First-principles data

antimony selenide, isolated sheet / DFT-PBE / cell parameter a 4.038 Å / lattice constant b 10.51 Å / average nearest-neighbor distance ⟨d<sub>NN</sub>⟩ 2.698 Å / z<sub>max</sub> − z<sub>min</sub> of the atomic positions 5.869 Å
MgZn3O4 (space group P3m1), +2.4% biaxial strain in the (0001) plane, other dimensions held / PET-OMAD-S (machine-learned potential) / strain energy per atom 12.80 meV/atom / mean in-plane stress (negative in compression) 6.882 GPa